Calculated properties

OH-terminated amorphous HfO2 (6.7 OH nm⁻²), C atom (in C4H10O3P; bonded to 3 H and C) of reacted BuPO3H2 (split into C4H10O3P (on Hf) and H (on O)), at a coverage of 0.42/nm² / r2SCAN on r2SCAN+rVV10 geometries (remark: one small patch, and a learned potential made the glass; other products may be lower) / ground-state Bader charge of C: -0.03 e / final-state partial charge on C from Bader analysis, including the charge of the core hole: -1.11 e / gain in QTAIM electron population of the adsorbate due to the core hole (exaggerates the charge transfer): 0.05
hydroxylated α-Al2O3(0001) surface with 15.3 bridging OH groups per nm², C atom (in a molecule with no bond to the surface; bonded to H, O and C) of intact adsorbed benzaldehyde, at a coverage of 0.73/nm² / r2SCAN on r2SCAN+rVV10 geometries (remark: less sure, as electrons probably drifted into a level that the hole pulls down) / final-state partial charge on C from Bader analysis, including the charge of the core hole: -0.15 e / gain in QTAIM electron population of the adsorbate due to the core hole (exaggerates the charge transfer): 0.35